Calculated properties

DD-PBE0 on HSE06 geometries gives the V_Ti defect in tetragonal strontium titanium trioxide (charge -1, spin 1/2, about C1 symmetry, nucleus: Sr with 12 O at 2.50 to 2.94 Å, 2.5 Å from the atom with the most spin) (remark: this charge is never the stable one; the state is in doubt; some of the distortion may be the host's own; the isotropic part lacks core polarization) an isotropic hyperfine interaction constant A_iso for ⁸⁷Sr of 0.75 MHz and a ⁸⁷Sr anisotropic hyperfine coupling b (A∥ = a + 2b) of -0.40 MHz. r²SCAN predicts that the Au_Si defect in 4H-carborundum (Si_h site, net magnetic moment 1 μB when the charge is -2 and 0 μB when it is -3) (remark: such values missed their lab check) has a PL FWHM (0 K, hole capture, initial charge -3) of 0.32 eV. r²SCAN gives an O atom (bonded to 3 In; 3.08 Å from the defect) at interstitial H (charge -1; as H on metal; nearest metals In at 1.8 Å, Zn at 2.0 Å, Zn at 2.4 Å, Zn at 2.5 Å and In at 3.2 Å) in amorphous InGaZnO₄ with a low mass density of 5.24 g cm⁻³ (remark: not checked against measurements; a learned potential made the glass; usually not the lowest form at this charge; without the cell's charged background, about 0.2 eV higher per unit of positive charge; with the core hole its sign may differ) an O 1s BE shift (initial state only) vs. mean O BE of the defect-free film of -0.34 eV and an initial-state O 1s core-level binding energy shift relative to the same atom in the defect-free structure of -0.34 eV. r2SCAN+rVV10 gives the reaction O-WCl4* + AlMe3 → O-WMeCl3* + AlMe2Cl (ligand swap with a co-reactant; following O-H* + WCl5 → O-WCl4* + HCl; the grafted W is bonded to one O and one OH of the surface) on α-cristobalite SiO₂(101) terminated by 4.9 non-geminal single silanol groups per nm² (surface supercell of 1.63 nm²) (remark: not checked against measurements) an E_a (relative to the adsorbed state) of 0.00 eV, a transition-state energy relative to the separated reactants of -1.06 eV, a reverse activation energy from the adsorbed products of 0.91 eV and an overall energy barrier including desorption (largest rise from any state to a later one) of 1.37 eV. rev-vdW-DF2 predicts that the CH₃N(C)CH₃ adsorbate on W(110) has a minimum bond length from adsorbed-species carbon to surface tungsten of 2.07 Å, a minimum bond length from adsorbed-species nitrogen to surface tungsten of 2.32 Å and a max. C-N bond length (adsorbate) of 1.48 Å. rev-vdW-DF2 gives one aluminum atom incorporated on the silicon sublattice of TiSi at 3.4 Å below the Si/Ti-terminated (210) face (axes b < c < a) a height of the aluminum atom over the uppermost atoms of the pristine surface of -3.34 Å, a displacement Δr of Al from its nominal lattice site of 0.05 Å, a closest aluminum–silicon contact distance of 2.41 Å, a closest aluminum–titanium contact distance of 2.58 Å, a Bader effective charge of Al of 0.21 e and a maximum host-atom displacement of 0.10 Å. RPBE//r2SCAN+rVV10 predicts that the reaction C4H9S* + NH3 → BuSH + NH2* at a full inhibitor layer of butanethiol (bound by BuSH → C4H9S* + ½ H2; 5.7 per nm²) on bare Ru(0001) (1.57 nm² cell) (remark: r2SCAN+rVV10 missed its lab check on layers' densities and losses; a higher saddle may lie on the way; includes a rearrangement of the surface) has an activation energy E_a referenced to the adsorbed state of 1.53 eV. harmonic transition-state theory on optB88-vdW//rev-vdW-DF2 predicts that decomposition of adsorbed CH₂C(O)CHC(CH₂)O to adsorbed CH₂C(CH)O and adsorbed CH₂CO on the Ni(111) surface (remark: the same calculation in rev-vdW-DF2 missed its lab check on barriers) has a base-10 logarithm of the forward reaction rate constant in s⁻¹ at 200 °C of 1.5, a base-10 logarithm of the forward reaction rate constant in s⁻¹ at 300 °C of 3.7, a base-10 logarithm of the forward reaction rate constant in s⁻¹ at 400 °C of 5.2 and a log10 of the backward rate constant in site⁻¹ s⁻¹ at 300 °C and unit coverages of 10.0. r2SCAN+rVV10 gives a C atom (in C6H18N3Sn; bonded to 3 H and N; one of 6 alike) of reacted Sn(NMe2)4 (split into C6H18N3Sn (on Si) and C2H6N (on Si)) on H–Si(100)(2×1) with one Si–H bond per dimer atom (coverage = 0.85/nm2) (remark: other products may be lower) a shortest C-H bond distance of 1.09 Å, a longest C-H bond distance of 1.10 Å, a C–N bond length of 1.46 Å and a z coordinate relative to the highest non-hydrogen atom of the slab without adsorbate of 5.3 Å. r2SCAN+rVV10 predicts that a free-standing (111) film of 5 cation layers cut from polar orthorhombic (Pca21) HfO2 (polar axis c, with 3 H2O taken up on each face and 1 × (H⁺ taken off on the positive face and H⁺ added on the negative face) per 45 Å² cell) (remark: not checked against measurements) has an avg. OH–cation bond length (CN 2, negative polar face) of 2.18 Å, an average Bader charge of OH coordinated to 2 cations on the negatively polarized surface of -0.69 e, a mean M–(μ_1-H₂O) distance on the P− side of 2.34 Å and a mean q_Bader of H₂O bound to 1 cation (P− surface) of 0.01 e. a collision-limit estimate on ωB97M(2)//PBE0-D3(BJ) gives the gas-phase reaction [Sc(SiH3)3]2 → 2 Sc(SiH3)3 (remark: not checked against measurements) a log10(k∞,max/s⁻¹) at 200 °C of -16.8, a log10(k∞,max/s⁻¹) at 300 °C of -9.8 and a log10(k∞,max/s⁻¹) at 400 °C of -5.0. PBE0-D3(BJ)/SMD//B3LYP-D4 with 12 explicit outer waters gives the ligand substitution [Al(H₂O)₆]³⁺ + C₂H₆O₇P₂²⁻ → [Al(C₂H₆O₇P₂)(H₂O)₅]⁺ + H₂O in water (ligand, in any protonation state: 1-hydroxyethane-1,1-diphosphonate) (remark: the same calculation in ωB97M-V/SMD missed its lab check; the method's mean absolute error on like measurements is 2.2 log units) a binding constant expressed as log10 K at 25 °C of 8.9. optB88-vdW//r2SCAN+rVV10 predicts that MoCl5 adsorbed on a full inhibitor layer of CF3COOH (bound by CF3COOH + NH2* → C2O2F3* + NH3; 3.4 per nm²), less one molecule per cell, on amorphous Si₃N₄ with surface densities of 4.3 NH₂ and 4.3 NH per nm² (supercell area of 1.16 nm²) (remark: not checked against measurements; one patch of a glass that a learned potential made; the slab has a lower form) has an energy of molecular adsorption, with negative values meaning bound of -1.21 eV. ωB97M-V without VV10//ωB97X-D3(BJ) gives gaseous AlCl2(dmae) (name: dichloro(2-dimethylaminoethoxo)aluminium) (remark: not checked against measurements) an α_iso (static, electronic) of 15.8 Å³. HSE06 predicts that wurtzite GaN containing 20.8 at.% scandium relative to total cations (zero pressure, one Ga₃₈Sc₁₀N₄₈ SQS) (remark: not checked against measurements) has a longitudinal wave velocity along the c axis at constant electric displacement of 7.55 km s⁻¹. HSE06 (partly with r2SCAN force constants) + T-matrix and Boltzmann transport predicts that Fe on Al's site in wurtzite AlN in P63mc (charge -1, 4 unpaired electrons, no free-carrier scattering, 1e20 defects/cm³) (remark: the same calculation in r2SCAN missed its lab check on dopants that give free carriers; the defect's scattering is probably a little low; leaves out scattering by the defect's spin or reorientation) has an average phonon-defect scattering rate at 2 THz due to force-constant changes only of 0.62 ns⁻¹, an average phonon-defect scattering rate at 3 THz due to force-constant changes only of 14 ns⁻¹, an average phonon-defect scattering rate at 4 THz due to force-constant changes only of 69 ns⁻¹, an average phonon-defect scattering rate at 6 THz due to force-constant changes only of 63 ns⁻¹, an average phonon-defect scattering rate at 8 THz due to force-constant changes only of 79 ns⁻¹ and an average phonon-defect scattering rate at 12 THz due to force-constant changes only of 68 ns⁻¹. LDA gives oxygen-deficient Ga-doped rutile TiO₂ (2 Ti-site Ga and 1 O vacancy in 12 f.u.) (lowest arrangement found, stress-free, space group Pmm2, the ideal rutile cell's axes a ≤ b) (remark: the same calculation in r2SCAN+rVV10 missed its lab check; the cell is polar, so this may be a frozen ferroelectric's response; undoped rutile TiO2 comes out much too soft) a soft-mode frequency along the a axis of 66 cm-1, a soft-mode wavenumber along b of 66 cm-1, a wavenumber of the soft transverse optical phonon polarised along c of 66 cm-1, a ratio of the soft-mode dielectric strength to the ionic permittivity along a of 0.22, a ratio of the soft-mode dielectric strength to the ionic permittivity along b of 0.22 and a fraction of the c-axis ionic permittivity due to the soft mode of 0.68. r2SCAN-D4/SMD//B3LYP-D4 predicts that the SiH-Si + OH⁻ reaction in water (Si–Si cleavage below the dimer, H-capped Si9 cluster of Si(100)) (microsolvated by 3 extra waters, 1 mol/L etchant, associative route) (remark: this method missed its lab check) has a ΔG(separated reactants → product complex) at 25 °C of -61.2 kJ/mol. HSE06 predicts that the V_N–Fe_Ga center in wurtzite gallium mononitride in P6₃mc (charge +3, spin 5/2, about C3v symmetry, nucleus: Ga with 4 N at 1.91 to 2.00 Å and 1 Fe at 2.71 Å, 2.71 Å from the atom with the most spin, mean of 3 alike) (remark: the isotropic part lacks core polarization) has a ⁶⁹Ga A-tensor eigenvalue of least magnitude of 0.58 MHz, a ⁶⁹Ga principal hyperfine coupling constant (second largest in magnitude) of 1.47 MHz and a gallium-69 hyperfine parameter along the principal axis of strongest coupling of 3.85 MHz. r2SCAN on HSE06 geometries gives the Oᵢ–Ti_In center in c-diindium trioxide (charge 0, spin 1/2, on the In site with 6 O at a mean 2.19 Å, about C1 symmetry, nucleus: In with 6 O at 2.12 to 2.27 Å, 2.64 Å from the atom with the most spin) (remark: this charge is never the stable one) a Voronoi spin population of the atom of 0.001 electrons. LAK + Boltzmann transport gives fcc Rh(100) with 0.25 ML of Rh adatoms on random lattice sites (averaged over 2 configurations, surface cell area 116 Å²) (remark: the same calculation in r2SCAN missed its lab check) a non-specularity 1 − p of electron scattering (0 if specular) of 0.790 and a surface-scattering contribution to the resistivity–thickness product per surface, thick-film limit of 5.22 μΩ cm nm. PBE0-D3(BJ)//ωB97X-D3(BJ) gives the removal of one fluorine atom from an isolated GeF₂Br molecule to leave GeFBr (remark: not checked against measurements) a BDE(0 K) of 3.09 eV. PBEsol + Boltzmann transport gives Si-terminated fluorite CoSi2(111) with one surface Co vacancy per cell (cut leaving the top layer 0.77 Å over a (Co) layer, lateral cell area 147 Å²) (remark: the same calculation in r2SCAN missed its lab check on pure metals) a non-specularity 1 − p of electron scattering (0 if specular) of 0.644, a surface-scattering contribution to the resistivity–thickness product per surface, thick-film limit of 11.96 μΩ cm nm, a diffuse scattering cross-section per defect, σ_diff of 45.4 Å² and a rise in ρd above the clean-surface value, normalised to one defect per nm² of 8.44 μΩ cm nm. harmonic transition-state theory on RPBE//rev-vdW-DF2 predicts that the reaction SiH3Cl* → SiH2Cl* + H* on Ni/Si-terminated NiSi(111) (remark: the saddle is mainly another motion than the bond's breaking) has a log10 of the backward rate constant in site⁻¹ s⁻¹ at 300 °C and unit coverages of -0.3 and a log10 of the reaction probability per gas-surface collision at 300 °C of -7.5. r²SCAN predicts that interstitial F in zinc-blende GaP in F-43m (in the lowest form on its migration path) (remark: not checked against measurements) has a relaxation volume for q = -1, E_F at the VBM of 6.6 Å³ and an Ω_rel for q = -1 with E_F at the conduction-band minimum of 9.6 Å³. ωB97M-V//PBE0-D3(BJ) predicts that the gas-phase reaction Rh(Me-amd)(C2H4)2 → Rh(Me-amd)(C2H4) + C2H4 (Me-amd: N,N'-dimethylacetamidinato) (remark: not checked against measurements) has a reaction enthalpy for bond cleavage at 298 K of 148.1 kJ/mol, a ΔG_rxn at 298 K and 1 bar of 98 kJ/mol, a ΔG_rxn at 500 K and 1 bar of 64 kJ/mol and a ΔG_rxn at 700 K and 1 bar of 31 kJ/mol. optB88-vdW//r2SCAN+rVV10 gives the reaction [C4H7O]* + HfCl4 → Cl* + [C4H7O]HfCl3* at a full inhibitor layer of butanal (bound by butanal → C4H7O* + ½ H2; 5.6 per nm²) on TiN(100) (clean surface) (supercell area of 1.78 nm²) (remark: not checked against measurements; in the adsorbed product the ligand only bridges to the surface) a ΔE_r for forming the adsorbed products from the non-interacting reactants of 0.03 eV. r2SCAN+rVV10 predicts that Pca2₁ Hf₀.₅Zr₀.₅O₂ with 6.25% Sc on cation sites, compensated by vacancies on 1.56% of O sites (ε_xx = ε_yy = +2% referred to the polar phase's (111) plane, this phase's own lowest-energy orientation, one SQS realization, Hf₁₅Zr₁₅Sc₂O₆₃) has a mean atomic charge of Sc from Bader analysis of 2.12 e, a mean atomic charge of Hf from Bader analysis of 2.73 e, a mean atomic charge of Zr from Bader analysis of 2.69 e and a mean atomic charge of O from Bader analysis of -1.36 e. ωB97M-V/SMD//B3LYP-D4 with no outer waters gives the aqueous species Fe(C₅H₅N)(H₂O)₅³⁺ (octahedral, sextet, ligand bound by 1 ring N; ligand, in any protonation state: pyridine) an energy of the highest occupied molecular orbital of -10.325 eV, an E_LUMO (possibly a diffuse state) of -2.618 eV, a ΔG_solv (implicit solvent) of -1780.1 kJ/mol and a dipole moment (origin at the center of mass) of 15.22 D. HSE06 ΔSCF on r2SCAN+rVV10 geometries gives a Ga atom (bonded to Cl) of gaseous gallium monochloride (GaCl) (isolated molecule) (remark: its lab check passed, but lacked some of these elements) a XPS shift ΔE_B of Ga 2p3/2 relative to Ga with 3 C neighbours in trimethylgallium vapour of 2.29 eV. r2SCAN-D4//ωB97X-D3(BJ) predicts that the gas-phase reaction RuCp2 + Si(CH3)(OSiH3)3 → Ru(CH3)Cp + Si(OSiH3)3(cyclo[CHCHCHCHCH]) (second reactant: a molecular model of a methyl; surface modeled: a low-k organosilicate) (remark: not checked against measurements; the saddle lies below the separated products; another of the model's groups binds in the highest saddle, which may lie too low; part of the path wasn't followed, so the barrier may be higher) has an enthalpy of the singlet transition state relative to the separated reactants at 298 K of 320.9 kJ/mol. harmonic transition-state theory on optB88-vdW//rev-vdW-DF2 gives CH₃CH_ads → CH₂CH_ads + H_ads on silicon-terminated TiSi₂(111) with the C54 structure (remark: the same calculation in rev-vdW-DF2 missed its lab check on barriers) a base-10 logarithm of the forward reaction rate constant in s⁻¹ at 200 °C of 7.0, a base-10 logarithm of the forward reaction rate constant in s⁻¹ at 300 °C of 8.0, a base-10 logarithm of the forward reaction rate constant in s⁻¹ at 400 °C of 8.7 and a log10 of the backward rate constant in site⁻¹ s⁻¹ at 300 °C and unit coverages of 7.7.